Formula & Symmetry & Case & Theory & Remark & Result \\
\hline
ZrTaNb2N4 & Pmm2 & +2.4% biaxial strain in the (001) plane, other dimensions held & PBEsol & - & near-Fermi-level density of states (DOS, window half-width ≈ 0.2 eV) 0.373 states/eV per atom; strain energy 27.77 meV/atom; mean in-plane stress (negative in compression) 16.68 GPa \\
ScBi2GaO6 & R-3 & -1% biaxial strain in the (0001) plane & r2SCAN & - & direction-averaged hole mass mh (harmonic mean) 1.642 m₀ \\
In2AlGaO6 & R3 & - & PBE & doubtful & direction-averaged hole mass mh (harmonic mean) 1.889 m₀ \\
Ta3NbO10 & Pm & +1.5% shear strain between [100] and [010] & PBE & - & electron effective mass 0.66 m₀ \\
Pd₃Pt₅Si₈ & No. 6 & +2% uniaxial strain along [001] & PBEsol & - & near-Fermi-level density of states (DOS, window half-width ≈ 0.4 eV) 0.269 states/eV per atom; strain energy 3.183 meV/atom; longitudinal stress in uniaxial tension (+) or compression (−) 3.331 GPa \\
CoInNi & No. 156 & +3% biaxial strain in the (0001) plane, other dimensions held & LAK & - & near-Fermi-level density of states (DOS, window half-width ≈ 0.2 eV) 0.518 states/eV per atom; spin polarisation of the electronic states near the Fermi level -37.68 %; largest atomic spin magnetic moment 1.711 μ_B \\
BiSbSe₃ & - & two-dimensional structure & WC & - & ionisation energy 5.67 eV \\
As₃CsHg₄ & No. 123 & - & LDA & - & calculated density 9.427 g/cm³; average nearest-neighbor distance 2.876 Å; cell parameter a 4.728 Å; cell parameter along the c axis 9.141 Å; average of the 8 shortest interatomic distances from the Hg site 3.042 Å \\